Formula, Case, Functional, "r_min(Li–Te), charge state q = 0 [Å]", Magnitude of the Li displacement from its lattice site for defect charge 0 [Å], "r_min(Li–Te), charge state q = -1 [Å]", Magnitude of the Li displacement from its lattice site for defect charge -1 [Å], "r_min(Li–Te), charge state q = -2 [Å]", Magnitude of the Li displacement from its lattice site for defect charge -2 [Å]
alpha-MoTe₂, lithium atom occupying a molybdenum lattice site, DD-RSH-CAM, 2.69, 0.57, 2.67, 0.54, 2.70, 0.31